First-principles data

crystal	case	method	remark	shortest bond length Ru-Ru [Å]	longest bond length Ru-Ru [Å]	bond length Ru-S (to the adsorbate) [Å]
clean Ru(0001)	surface Ru atom (bonded to 9 Ru, and to S of the adsorbate; level with the adsorbate-free surface's top heavy atom) beside intact adsorbed thiophene, surface concentration Γ = 0.99 nm⁻²	r2SCAN+rVV10	at best metastable, as a reacted form is lower	2.60	2.73	2.35